crystal & space group & case & functional & remark & result \\
\hline
amorphous InGaO_x (In/Ga = 3/1) & - & O atom (neighbours In at 2.02 Å (which has 6 O), In at 2.04 Å (5 O), In at 2.06 Å (4 O); 2.4 Å from the defect) at interstitial H (charge -1; as H on metal; nearest metals In at 1.9 Å, In at 2.0 Å, In at 3.2 Å, In at 3.4 Å and In at 3.5 Å) & r2SCAN & not checked against measurements; a learned potential made the glass; usually not the lowest form at this charge; without the cell's charged background, about 0.2 eV higher per unit of positive charge; with the core hole its sign may differ & initial-state O 1s core-level binding energy shift relative to the O average in the defect-free film -0.65 eV; O 1s BE shift (initial state only, same atom, defective minus pristine) -0.72 eV \\
uncovered (110) face of molybdenum & - & surface Mo atom (bonded to 10 Mo, and to N of the adsorbate; 0.1 Å above the adsorbate-free surface's top heavy atom; one of 2 alike) beside intact adsorbed 1,2,4-triazole, coverage 0.89 per nm² & PBEsol ΔSCF on r2SCAN+rVV10 geometries & its lab check passed, but had no case like this & Mo 3d5/2 binding energy (referenced to the Fermi level, calibrated to one measured line) 227.81 eV; ΔE$_{B}$(Mo 3d5/2) relative to the substrate line -0.09 eV \\
single Sn atom on freestanding monolayer h-BN with a tetravacancy (one B and its three nearest neighbours missing) & - & - & HSE06+rVV10 on r2SCAN+rVV10 geometries & not checked against measurements; assumes that the spin changes freely & penetration barrier through the sheet from the most stable site 1.69 eV \\
zinc-blende InP & F-43m & interstitial Si, in the lowest form on its migration path & HSE06 & a rival form or path lies close; the same calculation in r2SCAN missed its lab check & relaxation volume for q = +2, E$_{F}$ at the VBM 21.3 Å3; trace of the relaxation volume tensor for q = +2, E$_{F}$ at the CBM 49.6 Å3 \\
unsupported 6-cation-layer Hf$_{0.5}$Zr$_{0.5}$O$_{2}$ (001) slab cleaved from the monoclinic P21/c phase & - & Hf and Zr in alternate planes, with 1 NH3 taken up on each face per 27 Å² cell & LDA on r2SCAN+rVV10 geometries & not checked against measurements; sensitive to the arrangement of H & abs. face-to-face vacuum-level offset 0.14 eV \\
H interstitial in amorphous In-Ga-Zn-O (In:Ga:Zn = 2:2:1) & - & Fermi level at the conduction band minimum, against ½H2 & HSE06 & a learned potential made the glass; not checked against measurements; some of its traps are shallow in r2SCAN, and may ionise in a larger cell & standard deviation of the site-dependent formation energy for the charge state q = -1 0.47 eV \\
OH-terminated amorphous SiO$_{2}$ (4.1 OH nm⁻²) & - & reaction [C5H9O2]* + HfCp(NMe2)3 → NMe2* + [C5H9O2]Hf(C5H5)(NMe2)2 (HfCp(NMe2)3 = (cyclopentadienyl)tris(dimethylamido)hafnium) at a full inhibitor layer of pivalic acid (bound by tBuCOOH + OH* → C5H9O2* + H2O; 2.8 per nm²), less one molecule per cell,, 1.45 nm² cell & optB88-vdW//r2SCAN+rVV10 & not checked against measurements; one patch of a glass that a learned potential made; the slab has a lower form & E(adsorbed products) − E(separated reactants) -1.95 eV; ΔE, separated reactants → separated products -0.44 eV \\
zinc-blende Si$_{0.5}$Ge$_{0.5}$ & F$\bar{4}$3m & point defect Se$_{\mathrm{Si}}$, an ordered alloy, net spin 0 μB at charge +2 and 1 μB at charge +1 & HISS & this method missed its lab check & double donor level (2+/+) above E$_{v}$ 0.65 eV; double donor level (2+/+) below E$_{c}$ 0.70 eV \\